PET-MAD-S 1.6 (machine-learned potential) predicts that CsCl-type caesium bromide has a bulk modulus B0 of 14 GPa. Experiment gives it a bulk modulus of 16.7 GPa.

PET-OMat-S (machine-learned potential) gives TiTaRu2 in P4/mmm a bulk modulus B0 of 225 GPa.

PBEsol gives zinc-blende Si0.5Ge0.5 in #216 a bulk modulus B0 of 81 GPa.

LDA gives gold a bulk modulus B0 of 194 GPa. In the lab, it shows a bulk modulus of 173 GPa (fcc).

PET-OMAD-S (machine-learned potential) predicts that CaPb2Bi2 in P-3m1 has a bulk modulus B0 of 34 GPa.

PBE+D3(BJ) gives zinc-blende GaN in F-43m a bulk modulus B0 of 192 GPa. Experimentally, GaN (hexagonal, P63mc) has a bulk modulus of 188 GPa.

PBE gives magnesium tin nitride in #156 a bulk modulus B0 of 114 GPa.

rVV10 gives H2NiO2 in #164 a bulk modulus B0 of 67 GPa. Measurements on H2NiO2 (P-3m1) find a bulk modulus of 88 GPa.

MACE-MPA-0 (machine-learned potential) predicts that FeNi2 in Cmcm has a bulk modulus B0 of 193 GPa.

EAM (force field) predicts that AgCu2Al in P-6m2 has a bulk modulus B0 of 105 GPa.

PET-OMAD-S (machine-learned potential) gives MgBeTe4 in #14 a bulk modulus B0 of 50 GPa.

PBEsol predicts that AuCd in #221 (on the lattice of AuZn) has a bulk modulus B0 of 293 GPa.

non-SCC DFTB (tight binding) predicts that C in Fd-3m has a bulk modulus B0 of 485 GPa. Measurements on C (Fd-3m) find a bulk modulus of 460 GPa (diamond).

SevenNet-0 (machine-learned potential) predicts that PbSi3Ge4 in Amm2 has a bulk modulus B0 of 50 GPa.

MACE-MPA-0 (machine-learned potential) gives Fe2Ni3 in #166 a bulk modulus B0 of 180 GPa.

PET-OMAD-S+D3(BJ) (machine-learned potential) gives CdHg2Zn2Te5 in #44 a bulk modulus B0 of 49 GPa.